DFT results

formula & system & theory & remark & C_Q(²H) [MHz] & quadrupole asymmetry parameter η \\
\hline
amorphous In-Ga-Zn oxide (In:Ga:Zn = 3:1:1) & H atom (of a hydroxyl; nearest O at 0.972 and 2.32 Å; its O has In at 2.21 Å (which has 6 O), In at 2.23 Å (6 O), In at 2.29 Å (6 O)) at interstitial H (charge +1; as a hydroxyl; nearest metals In at 2.6 Å, In at 2.6 Å, In at 2.6 Å, Ga at 2.7 Å and In at 2.8 Å) & HSE06 on r²SCAN geometries & such values missed their lab check, which had only other elements; a learned potential made the glass; includes a lasting rearrangement of the glass & 0.282 & 0.04 \\
a-InGaZnO (In:Ga:Zn = 3:2:1) & H atom (of a hydroxyl; nearest O at 0.969 and 2.38 Å; its O has In at 2.21 Å (which has 6 O), In at 2.22 Å (5 O), In at 2.55 Å (4 O)) at interstitial H (charge -1; as a hydroxyl; nearest metals In at 2.6 Å, Ga at 2.6 Å, In at 2.6 Å, In at 2.6 Å and Ga at 2.9 Å) & HSE06 on r²SCAN geometries & such values missed their lab check, which had only other elements; a learned potential made the glass; it may ionize in a larger cell; metals trap two of the electrons, and in HSE06 such forms are almost never as stable as charge +1 & 0.293 & 0.03 \\
amorphous Ga-Zn oxide (Ga:Zn = 1:5) & H atom (neighbours Zn at 1.63 Å (which has 3 O), Zn at 1.65 Å (3 O); nearest O at 2.75 and 2.83 Å) at an O vacancy holding one H (charge -1; as H on metal; the missing O was bonded to 4 Zn; nearest metals Zn at 1.9 Å, Zn at 2.0 Å, Zn at 2.1 Å, Zn at 2.2 Å and Zn at 3.4 Å) & DFT (r2SCAN) & such values missed their lab check, which had only other elements; a learned potential made the glass; it may ionize in a larger cell; metals trap two of the electrons, and in HSE06 such forms are almost never as stable as charge +1 & 0.081 & 0.25 \\
amorphous InGaZnO$_4$ & H atom (neighbours Zn at 1.78 Å (which has 3 O), Zn at 1.80 Å (3 O), Zn at 2.01 Å (4 O); nearest O at 2.47 and 2.65 Å) at an O vacancy holding one H (charge -1; as H on metal; the missing O was bonded to 1 Ga and 3 Zn; nearest metals Zn at 1.6 Å, Zn at 1.8 Å, Ga at 1.9 Å, Zn at 2.0 Å and In at 3.4 Å) & HSE06 on r²SCAN geometries & such values missed their lab check, which had only other elements; a learned potential made the glass; metals trap two of the electrons, and in HSE06 such forms are almost never as stable as charge +1; the sign means little, as η is near 1 & -0.034 & 0.96 \\
amorphous gallium-zinc oxide (5:1 Ga:Zn) & H atom (of a hydroxyl; nearest O at 1.001 and 1.63 Å; its O has Ga at 1.86 Å (which has 4 O), Ga at 1.89 Å (4 O)) at an O vacancy holding two H (charge +2; as one H on metal and a hydroxyl; the missing O was bonded to 3 Ga; nearest metals Ga at 1.6 Å, Ga at 2.6 Å, Ga at 3.0 Å, Ga at 3.3 Å and Ga at 3.3 Å) & DFT (r2SCAN) & such values missed their lab check, which had only other elements; a learned potential made the glass & 0.193 & 0.07 \\
a-InGaZnO (In:Ga:Zn = 4:1:1) & H atom (neighbours In at 2.01 Å (which has 5 O), In at 2.02 Å (4 O), In at 2.41 Å (5 O); nearest O at 2.80 and 2.81 Å) at an O vacancy holding one H (charge -1; as H on metal; the missing O was bonded to 3 In; nearest metals In at 2.0 Å, In at 2.1 Å, In at 2.3 Å, In at 3.1 Å and In at 3.3 Å) & DFT (r2SCAN) & such values missed their lab check, which had only other elements; a learned potential made the glass; metals trap two of the electrons, and in HSE06 such forms are almost never as stable as charge +1; includes a lasting rearrangement of the glass & 0.041 & 0.41 \\
a-InGaZnO (In:Ga:Zn = 1:3:6) & H atom (neighbours Zn at 1.66 Å (which has 3 O), Zn at 1.68 Å (3 O); nearest O at 2.78 and 2.96 Å) at an O vacancy holding one H (charge +1; as H on metal; the missing O was bonded to 4 Zn; nearest metals Zn at 2.0 Å, Zn at 2.0 Å, Zn at 2.9 Å, Zn at 2.9 Å and Zn at 3.3 Å) & LAK on r²SCAN geometries & such values missed their lab check, which had only other elements; a learned potential made the glass & 0.050 & 0.88 \\
amorphous indium-gallium oxide (1:1 In:Ga) & H atom (of a hydroxyl; nearest O at 1.020 and 1.54 Å; its O has In at 2.14 Å (which has 5 O), In at 2.19 Å (5 O), In at 2.34 Å (5 O)) at interstitial H (charge -1; as a hydroxyl; nearest metals Ga at 2.5 Å, In at 2.5 Å, In at 2.7 Å, In at 2.7 Å and In at 2.8 Å) & HSE06 on r²SCAN geometries & such values missed their lab check, which had only other elements; a learned potential made the glass; it may ionize in a larger cell; metals trap two of the electrons, and in HSE06 such forms are almost never as stable as charge +1; includes a lasting rearrangement of the glass & 0.146 & 0.06 \\
amorphous gallium-zinc oxide (2:1 Ga:Zn) & H atom (of a hydroxyl; nearest O at 0.973 and 2.04 Å; its O has Zn at 2.03 Å (which has 4 O), Ga at 2.09 Å (5 O), Zn at 2.09 Å (4 O)) at interstitial H (charge +1; as a hydroxyl; nearest metals Ga at 2.3 Å, Zn at 2.5 Å, Zn at 2.5 Å, Ga at 2.9 Å and Ga at 3.1 Å) & DFT (r2SCAN) & such values missed their lab check, which had only other elements; a learned potential made the glass & 0.276 & 0.03 \\
amorphous In-Zn oxide (In:Zn = 1:1) & H atom (of a hydroxyl; nearest O at 0.974 and 1.99 Å; its O has In at 2.19 Å (which has 6 O), In at 2.22 Å (6 O)) at interstitial H (charge -1; as a hydroxyl; nearest metals Zn at 2.6 Å, Zn at 2.6 Å, In at 2.7 Å, In at 2.7 Å and Zn at 3.0 Å) & HSE06 on r²SCAN geometries & such values missed their lab check, which had only other elements; a learned potential made the glass; it may ionize in a larger cell; metals trap two of the electrons, and in HSE06 such forms are almost never as stable as charge +1; includes a lasting rearrangement of the glass & 0.268 & 0.10 \\
amorphous indium-zinc oxide (1:5 In:Zn) & H atom (neighbours Zn at 1.63 Å (which has 3 O), In at 1.88 Å (5 O), Zn at 2.19 Å (4 O); nearest O at 2.56 and 2.62 Å) at interstitial H (charge -1; as H on metal; nearest metals Zn at 1.6 Å, In at 1.9 Å, Zn at 2.2 Å, Zn at 3.1 Å and In at 3.2 Å) & HSE06 on r²SCAN geometries & such values missed their lab check, which had only other elements; a learned potential made the glass; usually not the lowest form at this charge; includes a lasting rearrangement of the glass & 0.079 & 0.30 \\